Calculated properties

lithium orthotantalate (space group P2/c), elements: metals
functional: DFT-r2SCAN
lowest antisite pair formation energy: 1.68 eV